First-principles data

1. BaSrCeZrO6 (P-1, #2): r2SCAN shifted to the HSE06 gap long-wavelength index of refraction 2.01, high-frequency relative permittivity 4.05, refractive index at 589 nm 2.06, Δn (long-wavelength limit) 0.019, optical birefringence at 589 nm 0.020, Abbe number (ν_d) 30
2. K2AgTaS4 (Fddd, #70): r2SCAN+rVV10 shifted to the HSE06 gap long-wavelength index of refraction 2.14, high-frequency relative permittivity 4.59, refractive index at 589 nm 2.25, Δn (long-wavelength limit) 0.113, optical birefringence at 589 nm 0.131, Abbe number (ν_d) 14